First-principles data

Gd4Lu3ScO12 (P-1) was studied in HSE (remark: doubtful: it includes the strain energy of another functional's geometry), where its mixing enthalpy with respect to Pnma GdScO3 and Pnma GdLuO3 equals 5.457 meV atom⁻¹.